Simulation summary

compound  symmetry  case  functional  result  measured
Pt5Fe3  #6  -  WC  net moment 1.25 μB/atom  -
Mg3H4O5  #164  uniaxial strain ∥ [1-100]: +2%  r²SCAN+D3(BJ)  computed band gap 4.79 eV  -
BaTiO3  Pm  +1% biaxial strain in the (001) plane  GW (G0W0@PBE)  computed smallest direct gap 3.557 eV  unstrained BaTiO3 (P4mm): smallest direct gap = 3.05 eV (298 K, optical absorption)
BaYV2O6  P-1  -  PBE+U  energy of formation -3.05 eV/atom  -